Simulation summary

We ran r2SCAN+rVV10 with HSE06 band edges on Si on the Sb site in orthorhombic antimony selenide (Wyckoff position 4c, coordinated by 5 Se at an average distance of 2.84 Å) (remark: this method missed its lab check) and found that its lowest stable charge is -1 e. We ran HSE06 on Rh on the B site in h-boron nitride (remark: a charge may not be stable) and found that its lowest stable charge is -3 e. We ran DD-RSH-CAM on Zr on the Si site in low quartz (silica) (remark: a further charge may be stable; the carriers may be the host's own) and found that its lowest stable charge is -2 e. When P on the Ga site in zinc-blende gallium antimonide is calculated with HSE06, the lowest stable charge is 0.00 e. We ran HSE06 on interstitial Ti in zinc-blende ZnSe (No. 216) (remark: a lower state may be missing; a further charge may be stable; this method missed its lab check) and found that its lowest stable charge is 0.00 e. When Ir on Zr's site in monoclinic ZrO2 (P21/c) is calculated with r2SCAN with HSE06 band edges, the lowest stable charge is -3 e. When interstitial Zn in cuprous oxide (No. 224) is calculated with HSE06 (remark: a lower state may be missing; a further charge may be stable; this method missed its lab check), the lowest stable charge is 0.00 e.